DFT results

Q: What does r²SCAN give for Co2NiAl5 in R-3m?
A: The magnetic moment per atom is 0.5 μB/atom.

Task: estimate the r²SCAN result for FeRh2In in Fm-3m.
Answer: magnetic moment per atom 1.1 μB/atom

Task: estimate the r²SCAN result for Tb₂Ba₃O₅Cl₂ in I4/mmm.
Answer: magnetic moment per atom 1.0 μB/atom

Q: What does GGA-PBEsol give for CsMnVCl₆ (cesium manganese vanadium chloride) in P312?
A: The magnetic moment per atom is 0.8 μB/atom.

Q: What does LAK give for MnTiO₃-II?
A: The magnetic moment per atom is 0.0 μB/atom.

Q: What does HSE give for NiO2 in P42/mnm?
A: The magnetic moment per atom is 0.0 μB/atom.

Q: What does r²SCAN give for Eu₂H₃Cl in P3̄m1 (under biaxial strain of +2.4% in the (0001) plane, other dimensions fixed)?
A: The magnetic moment per atom is 2.3 μB/atom.

Task: estimate the r²SCAN result for CrPt₆Cu intermetallic in Fm3̄m (6 GPa).
Answer: magnetic moment per atom 0.4 μB/atom

Task: estimate the HSE06+D3(BJ) result for VTi2Pt2S10 in P-3m1.
Answer: magnetic moment per atom 0.1 μB/atom

Task: estimate the WC result for MgLa₂CrO₆ (magnesium lanthanum chromium oxide) in R3̄.
Answer: magnetic moment per atom 0.2 μB/atom

Q: What does r²SCAN give for ZrCo₂P₂ (zirconium cobalt phosphide) in I4/mmm?
A: The magnetic moment per atom is 0.3 μB/atom.

As measured, Fe2B (CuAl2 type, I4/mcm) has a saturation moment per atom of 1.27 μB.
Task: estimate the LDA result for Fe₂B (iron boride) in I4/mcm (120° spin spiral).
Answer: magnetic moment per atom 0.0 μB/atom

Task: estimate the GGA-PBEsol result for HfTi₂VN₄ (hafnium titanium vanadium nitride) in Cm (lattice parameters set to HfZr₂VN₄ values).
Answer: magnetic moment per atom 0.0 μB/atom

Q: What does WC give for MnCoSi (manganese cobalt silicide) in I4mm?
A: The magnetic moment per atom is 0.7 μB/atom.

Q: What does MS0 give for HfZrRuCo intermetallic in F4̄3m?
A: The magnetic moment per atom is 0.3 μB/atom.

Task: estimate the LDA result for tetragonal WNiSr₂O₆.
Answer: magnetic moment per atom 0.2 μB/atom

Task: estimate the HSE result for ordered VS₀.₅Se₁.₅ in Pmm2.
Answer: magnetic moment per atom 0.3 μB/atom

Task: estimate the MS1 result for La₂CrRu₃P₄ (lanthanum chromium ruthenium phosphide) in P4̄m2.
Answer: magnetic moment per atom 0.3 μB/atom

Task: estimate the GGA-PBEsol result for MnRu₃Co intermetallic in I4mm (remark: not the ground state).
Answer: magnetic moment per atom 0.1 μB/atom

Task: estimate the GGA-PBEsol result for FeCoIn intermetallic in P6₃/mmc.
Answer: magnetic moment per atom 1.2 μB/atom

Task: estimate the GGA-PBEsol result for L12 TiCo3 in Pm-3m.
Answer: magnetic moment per atom 0.6 μB/atom

Task: estimate the LDA result for ZnMnSi in P4/nmm (remark: not the ground state).
Answer: magnetic moment per atom 0.5 μB/atom

Task: estimate the PBEsol+SOC result for FePd₆Ir intermetallic in P4/mmm.
Answer: magnetic moment per atom 0.5 μB/atom

Task: estimate the r²SCAN result for Mn₂FeSi (manganese iron silicide) in F4̄3m.
Answer: magnetic moment per atom 2.0 μB/atom